DFT results

crystal & case & functional & remark & result \\
\hline
α-cristobalite SiO2(101) with 4.9 single silanols per nm² & band of the Si-O stretch of OH bonded to Si (mixed with the bend of OH bonded to Si; motion of the slab's own bonds; 3 modes per cell) at the reacting site before the step O-H* + SiMe2(NMe2)2 → O-SiMe(NMe2)2* + CH4, 1.6 nm² cell & r2SCAN+rVV10 & - & mean length of the stretching bonds 1.630 Å; Cartesian force constant between the bond's two atoms (along the bond) 26.3 eV/Å²; share of the named motion in the band 54 % \\
Si(100)-(2×1) with 0.5 ML OH and 0.5 ML H (one of each on every dimer, OH all on one side of the row) & band of the Hf-Cl stretch of Cl bonded to Hf (2 modes per cell) at the reacting site after the step O-H* + HfCl4 → O-HfCl3* + HCl, cell area 1.2 nm² & DFT (PBEsol) & the product may have lower forms & mean length of the stretching bonds 2.345 Å \\
β-Si3N4(0001) with 6.0 OH and 6.0 NH per nm² & band of the N-H stretch of hydrogen-bonded NH bonded to two Si (9 modes per cell), 1.5 nm² cell & r2SCAN+rVV10 & - & mean length of the stretching bonds 1.021 Å; Cartesian force constant between the bond's two atoms (along the bond) 38.4 eV/Å²; hydrogen-bond length from H to O 2.20 Å \\
H-covered Ge(001)-2×1, with its top layer of Si & band of the Si-H stretch of SiH bonded to two Ge (one mode per cell) at the reacting site after the step H* + H* → H2(g) (with both atoms from the first of two neighbouring top atoms that aren't dimerised (SiH-H and SiH-H); each site atom also has an outer H), 2.6 nm² cell & DFT (PBEsol) & the product may have lower forms & mean length of the stretching bonds 1.507 Å \\
hydroxylated α-Al2O3(0001), with 15.3 bridging OH per nm² & band of the O-H stretch of hydrogen-bonded OH bonded to two Al (the highest in wavenumber of 4 such; one mode per cell) at the reacting site before the step O-H* + O-MoF5* → (O)2MoF4* + HF (earlier: MoF6 binds at O-H and loses F as HF), 1.4 nm² cell & DFT (PBEsol) & - & mean length of the stretching bonds 0.971 Å \\
bare Mo(110) & band of the S-C stretch of CH2 bonded to C and S (mixed with the skeletal bend at Mo bonded to 10 Mo and S; one mode per cell) at the reacting site after the step EtSH → SEt* + H* (EtSH dissociates at a bond to H), 1.1 nm² cell & r2SCAN+rVV10 & the product may have lower forms & mean length of the stretching bonds 1.849 Å; Cartesian force constant between the bond's two atoms (along the bond) 7.3 eV/Å²; share of the named motion in the band 50 % \\
amorphous HfO$_2$ surface model (OH coverage = 6.7 nm⁻²) & band of the Hf-O stretch of OH bonded to Hf (3 modes per cell), cell area 1.2 nm² & r2SCAN+rVV10 & one small patch, and a learned potential made the glass & mean length of the stretching bonds 2.015 Å; Cartesian force constant between the bond's two atoms (along the bond) 14.2 eV/Å²; share of the named motion in the band 53 % \\